KCuTiN2 (space group P-4m2), +1% biaxial strain in the (001) plane, other dimensions held by PBE0 → calculated smallest direct gap 2.999 eV
Bi₂Sb₄Se₆Te₃, atomically thin sheet, in-plane ε_xx = ε_yy = -2.4% by PBE+D3(BJ) → calculated smallest direct gap 1.179 eV
Sn₃SiC₄ (space group P4̄3m, cubic), (001) in-plane biaxial strain of +2.4%, no out-of-plane cell relaxation by HSE06 → calculated smallest direct gap 2.123 eV
alpha-AlF3 (space group R-3c) by PBE → calculated smallest direct gap 7.553 eV [measured: band gap = 11.0 eV (approximate value)]
GeSi₂ (space group I4̄m2, tetragonal), ε_biax = +1% in the (001) plane by HSE06 → calculated smallest direct gap 1.012 eV
AgHg₂GaS₄ (space group Pmn2₁, orthorhombic) by PBEsol → calculated smallest direct gap 0.195 eV
Mg₄CdHgO₆ (space group P2/m, monoclinic) by PBEsol → calculated smallest direct gap 1.472 eV
InAlO₃ (space group R3c, rhombohedral) by HSE06 → calculated smallest direct gap 3.869 eV